Computed values

We ran SevenNet-l3i5 (machine-learned potential) on tetragonal AgCl2Na (space group P4/mmm) (+2.4% equibiaxial strain in (110)) and found that its mean atomic volume is 23 Å³/atom.

We ran CHGNet 0.3.0 (machine-learned potential) on PdNiGeSi (space group Pmn21) (+1.6% biaxial strain in the (001) plane) and found that its energy relative to the unstrained structure is 1.404 meV per atom and its average of the two in-plane principal stresses (tension taken as positive) is 0.921 GPa.